Calculated properties

formula; symmetry; case; theory; remark; result
trigonal ScInTe₂; No. 164; -; PET-MAD-S 1.6 (machine-learned potential); -; cell volume per atom 31.2 Å^3/atom
tetragonal Ag₂Cu₅; No. 139; started as Immm; DFT (r2SCAN); doubtful; lattice parameter c 23.46 Å
Ag2CuAlTe4; I-4; -; PET-MAD-S 1.6 (machine-learned potential); -; ΔHf -0.23 eV atom⁻¹
Hg2SO4; P2/c; +2.4% biaxial strain in the (001) plane, other dimensions held; MACE-MPA-0+D3(BJ) (machine-learned potential); -; "strain-induced change in total energy 5.710 meV/atom; average in-plane normal stress (+ tensile, − compressive) 2.099 GPa"
hexagonal RbKNaAs; No. 186; -; DFT (LDA); -; lowest optical phonon frequency at Γ (imaginary shown as negative) 45.73 cm^-1
trigonal Cs₃Na₃Sb₂; No. 156; -; DFT (r2SCAN); -; ΔHf -0.52 eV atom⁻¹
orthorhombic PbCd₄S₅; No. 44; -; DFT-PBEsol; -; ΔHf -0.55 eV atom⁻¹
Sc4Co2NiZn; R-3m; -; DFT (r2SCAN); -; density of electronic states g(E) within roughly 0.2 eV on either side of the Fermi level 0.661 states/eV per atom
orthorhombic AgZn₅; No. 65; -; HSE12s; -; "density of electronic states g(E) within roughly 0.2 eV on either side of the Fermi level 0.281 states/eV per atom; relative energy E_rel (reference: P6̄2m structure) 50.38 meV/atom"
Sn3Pb2Si3; P3m1; -; WC; -; calculated band gap 0.00 eV
monoclinic Fe₂Co₂Cu₅Au₃; No. 8; -1% biaxial strain in the (001) plane; HSE12s; -; calculated band gap 0.00 eV
RbLiMoO4; P63; -; PET-OMat-S (machine-learned potential); without LO-TO splitting; ω_max(Γ) 868 cm^-1
tetragonal Mo₆SnPb; No. 123; -; rMS-RPBEl; -; density of electronic states g(E) within roughly 0.2 eV on either side of the Fermi level 0.953 states/eV per atom
tetragonal Ti₂Nb₂MoNi; No. 99; -3% biaxial strain in the (110) plane; DFT (r2SCAN); -; cell volume per atom 15.5 Å^3/atom
orthorhombic Hf₄Ru₃Co; No. 47; -; PET-OMat-S (machine-learned potential); -; "Voigt–Reuss–Hill shear modulus 82.04 GPa; Young's modulus (Voigt–Reuss–Hill average) 214.2 GPa; VRH Poisson's ratio 0.306; polycrystalline longitudinal elastic wave velocity vl 4.692 km/s; polycrystalline transverse sound velocity 2.482 km/s; Debye temperature from elastic constants 322.7 K"
rhombohedral TiSHCl; No. 160; -; DFT (LDA); -; calculated band gap 1.15 eV